{"formula": "formation of H2O and Ge(OH)(SiH3)3 from H2O2 and GeH(SiH3)3 in aqueous solution", "case": "1 M undissociated species in pure water, implicit solvent only", "xc": "ωB97M-V/SMD//B3LYP-D4", "remark": "checked against only a few measurements", "Gibbs energy of reaction at 25 °C [kJ/mol]": -340.3, "electronic energy of reaction [kJ/mol]": -356.9}
{"formula": "amorphous HfO2 film surface with an areal OH density of 6.7/nm²", "case": "reaction O-H* + Hf(OtBu)4 → O-Hf(OtBu)3* + tBuOH (Hf(OtBu)4 = tetrakis(tert-butoxo)hafnium), 2.39 nm² supercell, gas pressure 10 Pa", "xc": "transition-state theory on HSE06-D3(BJ)//r2SCAN+rVV10", "remark": "r2SCAN+rVV10 missed its lab check on sticking probabilities; includes a surface proton's move; one patch of a glass that a learned potential made", "log10 of the reverse rate constant in s⁻¹ (250 °C)": 11.1}